When CaNb3O8 (space group Cm) is calculated with r2SCAN, the vibrational contribution to the free energy at 50 K is 65 meV/atom, the vibrational contribution to the free energy at 100 K is 63 meV/atom, the vibrational contribution to the free energy at 200 K is 54 meV/atom, the vibrational contribution to the free energy at 298 K is 37 meV/atom, the vibrational contribution to the free energy at 600 K is -50 meV/atom and the vibrational contribution to the free energy at 1000 K is -222 meV/atom. When Cs2Ag2ZrTe4 (space group C222) is calculated with r2SCAN+rVV10, the vibrational contribution to the free energy at 50 K is 15 meV/atom, the vibrational contribution to the free energy at 100 K is 6 meV/atom, the vibrational contribution to the free energy at 200 K is -28 meV/atom, the vibrational contribution to the free energy at 298 K is -74 meV/atom, the vibrational contribution to the free energy at 600 K is -259 meV/atom and the vibrational contribution to the free energy at 1000 K is -564 meV/atom. We ran r2SCAN+rVV10 on AlTeS3 (space group P21/c) and found that its vibrational contribution to the free energy at 50 K is 41 meV/atom, its vibrational contribution to the free energy at 100 K is 37 meV/atom, its vibrational contribution to the free energy at 200 K is 19 meV/atom, its vibrational contribution to the free energy at 298 K is -9 meV/atom, its vibrational contribution to the free energy at 600 K is -134 meV/atom and its vibrational contribution to the free energy at 1000 K is -359 meV/atom. When Al2CS (space group I-42d) is calculated with r2SCAN, the vibrational contribution to the free energy at 50 K is 75 meV/atom, the vibrational contribution to the free energy at 100 K is 74 meV/atom, the vibrational contribution to the free energy at 200 K is 68 meV/atom, the vibrational contribution to the free energy at 298 K is 55 meV/atom, the vibrational contribution to the free energy at 600 K is -19 meV/atom and the vibrational contribution to the free energy at 1000 K is -171 meV/atom. We ran r2SCAN+U on Sr2HfMoO6 (space group P21/c) and found that its vibrational contribution to the free energy at 50 K is 57 meV/atom, its vibrational contribution to the free energy at 100 K is 55 meV/atom, its vibrational contribution to the free energy at 200 K is 44 meV/atom, its vibrational contribution to the free energy at 298 K is 24 meV/atom, its vibrational contribution to the free energy at 600 K is -74 meV/atom and its vibrational contribution to the free energy at 1000 K is -261 meV/atom. We ran r2SCAN on LaAlGe (space group I41md) and found that its vibrational contribution to the free energy at 50 K is 32 meV/atom, its vibrational contribution to the free energy at 100 K is 28 meV/atom, its vibrational contribution to the free energy at 200 K is 8 meV/atom, its vibrational contribution to the free energy at 298 K is -22 meV/atom, its vibrational contribution to the free energy at 600 K is -156 meV/atom and its vibrational contribution to the free energy at 1000 K is -394 meV/atom. We ran r2SCAN on SrMgGe2O6 (space group C2/c) and found that its vibrational contribution to the free energy at 50 K is 71 meV/atom, its vibrational contribution to the free energy at 100 K is 70 meV/atom, its vibrational contribution to the free energy at 200 K is 61 meV/atom, its vibrational contribution to the free energy at 298 K is 46 meV/atom, its vibrational contribution to the free energy at 600 K is -37 meV/atom and its vibrational contribution to the free energy at 1000 K is -202 meV/atom. When In2SeS2 (space group I41md) is calculated with r2SCAN+rVV10, the vibrational contribution to the free energy at 50 K is 31 meV/atom, the vibrational contribution to the free energy at 100 K is 25 meV/atom, the vibrational contribution to the free energy at 200 K is 1 meV/atom, the vibrational contribution to the free energy at 298 K is -32 meV/atom, the vibrational contribution to the free energy at 600 K is -178 meV/atom and the vibrational contribution to the free energy at 1000 K is -430 meV/atom. We ran r2SCAN+rVV10 on C14H26CoO6 (space group P-1) and found that its vibrational contribution to the free energy at 50 K is 226 meV/atom, its vibrational contribution to the free energy at 100 K is 225 meV/atom, its vibrational contribution to the free energy at 200 K is 220 meV/atom, its vibrational contribution to the free energy at 298 K is 211 meV/atom, its vibrational contribution to the free energy at 600 K is 165 meV/atom and its vibrational contribution to the free energy at 1000 K is 70 meV/atom. When Cu2HgGeSe3S (space group Cm) is calculated with r2SCAN, the vibrational contribution to the free energy at 50 K is 27 meV/atom, the vibrational contribution to the free energy at 100 K is 21 meV/atom, the vibrational contribution to the free energy at 200 K is -3 meV/atom, the vibrational contribution to the free energy at 298 K is -38 meV/atom, the vibrational contribution to the free energy at 600 K is -189 meV/atom and the vibrational contribution to the free energy at 1000 K is -448 meV/atom. We ran r2SCAN on Cs2Al2O(AsO4)2 (space group P-1) and found that its vibrational contribution to the free energy at 50 K is 72 meV/atom, its vibrational contribution to the free energy at 100 K is 69 meV/atom, its vibrational contribution to the free energy at 200 K is 55 meV/atom, its vibrational contribution to the free energy at 298 K is 34 meV/atom, its vibrational contribution to the free energy at 600 K is -65 meV/atom and its vibrational contribution to the free energy at 1000 K is -250 meV/atom. We ran r2SCAN on MgSi2B12 (space group Pnma) and found that its vibrational contribution to the free energy at 50 K is 116 meV/atom, its vibrational contribution to the free energy at 100 K is 116 meV/atom, its vibrational contribution to the free energy at 200 K is 114 meV/atom, its vibrational contribution to the free energy at 298 K is 108 meV/atom, its vibrational contribution to the free energy at 600 K is 64 meV/atom and its vibrational contribution to the free energy at 1000 K is -43 meV/atom. When Rb2NaCoF6 (space group Immm) is calculated with r2SCAN+U, the vibrational contribution to the free energy at 50 K is 40 meV/atom, the vibrational contribution to the free energy at 100 K is 37 meV/atom, the vibrational contribution to the free energy at 200 K is 21 meV/atom, the vibrational contribution to the free energy at 298 K is -6 meV/atom, the vibrational contribution to the free energy at 600 K is -127 meV/atom and the vibrational contribution to the free energy at 1000 K is -346 meV/atom. We ran r2SCAN+rVV10 on YAuSe2 (space group Pmn21) and found that its vibrational contribution to the free energy at 50 K is 20 meV/atom, its vibrational contribution to the free energy at 100 K is 12 meV/atom, its vibrational contribution to the free energy at 200 K is -17 meV/atom, its vibrational contribution to the free energy at 298 K is -58 meV/atom, its vibrational contribution to the free energy at 600 K is -228 meV/atom and its vibrational contribution to the free energy at 1000 K is -513 meV/atom. When Au7P10I (space group P-31m) is calculated with r2SCAN, the vibrational contribution to the free energy at 50 K is 40 meV/atom, the vibrational contribution to the free energy at 100 K is 35 meV/atom, the vibrational contribution to the free energy at 200 K is 14 meV/atom, the vibrational contribution to the free energy at 298 K is -16 meV/atom, the vibrational contribution to the free energy at 600 K is -150 meV/atom and the vibrational contribution to the free energy at 1000 K is -385 meV/atom. When Mg6MnVO8 (space group P4/mmm) is calculated with r2SCAN+U, the vibrational contribution to the free energy at 50 K is 69 meV/atom, the vibrational contribution to the free energy at 100 K is 69 meV/atom, the vibrational contribution to the free energy at 200 K is 63 meV/atom, the vibrational contribution to the free energy at 298 K is 51 meV/atom, the vibrational contribution to the free energy at 600 K is -22 meV/atom and the vibrational contribution to the free energy at 1000 K is -175 meV/atom. When BaSrMgTe3 (space group Pnma) is calculated with r2SCAN+rVV10, the vibrational contribution to the free energy at 50 K is 19 meV/atom, the vibrational contribution to the free energy at 100 K is 12 meV/atom, the vibrational contribution to the free energy at 200 K is -18 meV/atom, the vibrational contribution to the free energy at 298 K is -59 meV/atom, the vibrational contribution to the free energy at 600 K is -229 meV/atom and the vibrational contribution to the free energy at 1000 K is -514 meV/atom. When Ba2FeRuO6 (space group Fm-3m) is calculated with r2SCAN+U, the vibrational contribution to the free energy at 50 K is 55 meV/atom, the vibrational contribution to the free energy at 100 K is 53 meV/atom, the vibrational contribution to the free energy at 200 K is 43 meV/atom, the vibrational contribution to the free energy at 298 K is 24 meV/atom, the vibrational contribution to the free energy at 600 K is -73 meV/atom and the vibrational contribution to the free energy at 1000 K is -259 meV/atom. When ScGeMoO6 (space group P42nm) is calculated with r2SCAN+U, the vibrational contribution to the free energy at 50 K is 74 meV/atom, the vibrational contribution to the free energy at 100 K is 73 meV/atom, the vibrational contribution to the free energy at 200 K is 67 meV/atom, the vibrational contribution to the free energy at 298 K is 54 meV/atom, the vibrational contribution to the free energy at 600 K is -20 meV/atom and the vibrational contribution to the free energy at 1000 K is -173 meV/atom. We ran r2SCAN on La2MnO2Se2 (space group Cmc21) and found that its vibrational contribution to the free energy at 50 K is 37 meV/atom, its vibrational contribution to the free energy at 100 K is 33 meV/atom, its vibrational contribution to the free energy at 200 K is 14 meV/atom, its vibrational contribution to the free energy at 298 K is -15 meV/atom, its vibrational contribution to the free energy at 600 K is -144 meV/atom and its vibrational contribution to the free energy at 1000 K is -375 meV/atom. When Ba4CuSb3O12 (space group Im-3m) is calculated with r2SCAN, the vibrational contribution to the free energy at 50 K is 51 meV/atom, the vibrational contribution to the free energy at 100 K is 49 meV/atom, the vibrational contribution to the free energy at 200 K is 36 meV/atom, the vibrational contribution to the free energy at 298 K is 14 meV/atom, the vibrational contribution to the free energy at 600 K is -92 meV/atom and the vibrational contribution to the free energy at 1000 K is -290 meV/atom. We ran r2SCAN+rVV10 on K3Fe2Se4 (space group Pnma) and found that its vibrational contribution to the free energy at 50 K is 24 meV/atom, its vibrational contribution to the free energy at 100 K is 19 meV/atom, its vibrational contribution to the free energy at 200 K is -6 meV/atom, its vibrational contribution to the free energy at 298 K is -41 meV/atom, its vibrational contribution to the free energy at 600 K is -194 meV/atom and its vibrational contribution to the free energy at 1000 K is -457 meV/atom. When PrHg (space group Pm-3m) is calculated with r2SCAN, the vibrational contribution to the free energy at 50 K is 9 meV/atom, the vibrational contribution to the free energy at 100 K is -2 meV/atom, the vibrational contribution to the free energy at 200 K is -42 meV/atom, the vibrational contribution to the free energy at 298 K is -94 meV/atom, the vibrational contribution to the free energy at 600 K is -298 meV/atom and the vibrational contribution to the free energy at 1000 K is -630 meV/atom. When Ba2GaTaO6 (space group Fm-3m) is calculated with r2SCAN, the vibrational contribution to the free energy at 50 K is 57 meV/atom, the vibrational contribution to the free energy at 100 K is 55 meV/atom, the vibrational contribution to the free energy at 200 K is 45 meV/atom, the vibrational contribution to the free energy at 298 K is 26 meV/atom, the vibrational contribution to the free energy at 600 K is -70 meV/atom and the vibrational contribution to the free energy at 1000 K is -255 meV/atom.